Simulation summary

Q: What does PBEsol give for LiVO2 [R-3m] (under uniaxial strain of -1% in the [0001] direction)?
A: The cell length a is 2.770 Å, the lattice constant c is 14.74 Å, the density ρ is 4.573 g/cm3, the avg. NN distance rNN is 2.004 Å, the shortest V–neighbor distance in the first coordination shell is 1.992 Å and the largest V–ligand distance in the first coordination shell is 1.992 Å.
When unstrained LiVO2 (O3, R-3m) is measured, a = 2.83, c = 14.87 Å. When unstrained LiVO2 (R-3m) is measured, the density is 4.4 g/cm³.